Simulation summary

At the GFN1-xTB (tight binding) level, Si2CN4 in Aea2 (uniaxial [100] strain of -1.2%) (remark: without LO-TO splitting) shows a highest zone-center phonon of 2266 cm-1.
At the PET-OMat-S (machine-learned potential) level, Cs2Au2Te5Se in C2 shows a volume of 39.8 Å³/atom.
According to evGW0@r2SCAN, TeSeO6 in R-3 has a computed smallest direct gap of 3.054 eV.
According to PET-OMat-S (machine-learned potential), Mg2TiRh4In in P4/mmm has a lowest optical phonon at the zone centre (negative if imaginary) of 112.0 cm⁻¹.
At the DFT-LDA level, ScAlN2 in R3m (+3% uniaxial strain along [0001]) shows a computed band gap of 2.91 eV.
According to r2SCAN meta-GGA, Sc2Co4BCSi2 in Amm2 has a mean distance from C to its 5 nearest neighbours of 2.039 Å.
At the rVV10 level, Li2SnI6 in R-3 shows a lowest optical phonon at the zone centre (negative if imaginary) of 50.99 cm⁻¹.
According to DFT-LDA, ScBr3 in Pm-3m has a static dielectric constant of 28.0.
According to DFT (PBEsol), YNiRh in P-6m2 has a mean Fermi velocity of 1.611 10⁵ m/s, a shear modulus (Hill average) of 45.68 GPa, a Young's modulus (Hill average) of 122.2 GPa, an elastic constant C11 of 236.0 GPa, an elastic constant C12 of 149.1 GPa and an elastic constant C13 of 76.88 GPa.
At the r2SCAN meta-GGA level, CdCo2O3 in P3m1 (remark: not the ground state) shows a magnetic moment of 1.00 μB/atom.
According to DFT-LDA, ordered Ga0.4Al0.6 in R-3m has a computed band gap of 0.00 eV.
According to B3PW91, CaY2SnO6 in R3 ((10-10) plane strained biaxially by +4.5%, remaining dimensions unchanged) has a computed band gap of 5.06 eV.
At the r2SCAN meta-GGA level, In2Al2P3As in R3m shows a formation energy of -0.51 eV/atom.
According to HSE06 hybrid DFT, V3Zn6AlGa2 in C2/m has a computed band gap of 0.00 eV.
According to DFT-LDA, TaRuAs in F-43m has a formation energy of -0.42 eV/atom.
According to r2SCAN0, Ca2ZrTiO6 in C2/m (at the lattice parameters of Sr2ZrTiO6) has a computed band gap of 5.26 eV.